DFT results

Task: estimate the DFT (r2SCAN) result for Ca10O(AsO4)6 (space group P-6).
Answer: atomic volume 14.2 Å^3/atom

Task: estimate the DFT (r2SCAN) result for Al2Os2FeTi (space group Cmmm, #65).
Answer: average vacancy-set energy 1.58 eV

Task: estimate the DFT (r2SCAN) result for Al2Cu3Sc (space group Cmmm, #65).
Answer: magnetic moment per atom 0.00 μB/atom

Q: What does DFT (r2SCAN) give for Co10GaB3 (space group Fm-3m)?
A: The atomic volume is 9.9 Å^3/atom.